First-principles data

a-SiO2 surface at a coverage of 4.1 OH/nm², band of the O-H stretch of hydrogen-bonded OH bonded to Si (the lower in wavenumber of 2 such; one mode per cell) at the reacting site after the step O-H* + O-Hf(OH)3* → (O)2Hf(OH)2* + H2O (earlier: HfCl4 binds at O-H and loses Cl as HCl, then H2O replaces the grafted group's Cl with OH, releasing HCl (three times)), computational cell 1.5 nm² in area; GGA-PBEsol (remark: such values missed their lab check in r2SCAN+rVV10; one small patch, and a learned potential made the glass; the product may have lower forms); harmonic wavenumber: 2978 cm-1
β-Si3N4(0001) with 6.0 NH2 and 6.0 NH per nm², band of the bend of CH bonded to two C (mixed with the C-C stretch of CH bonded to two C; the 4th highest in wavenumber of 9 such; one mode per cell) at the reacting site after the step N-H* + SiPh(OMe)3 → N-SiPh(OMe)2* + MeOH, 1.5 nm² cell; r2SCAN+rVV10 (remark: such values missed their lab check in r2SCAN+rVV10; the product may have lower forms); harmonic wavenumber: 1095 cm-1
otherwise H-terminated Si(110), band of the bend of SiH bonded to three Si (the higher in wavenumber of 2 such; 2 modes per cell) at the reacting site after the step Ge2H6(g) → GeH3* + GeH3* (at two bonded surface atoms (bare Si and bare Ge)), computational cell 1.3 nm² in area; rev-vdW-DF2 (remark: the product may have lower forms); harmonic wavenumber (intensity-weighted mean): 632 cm-1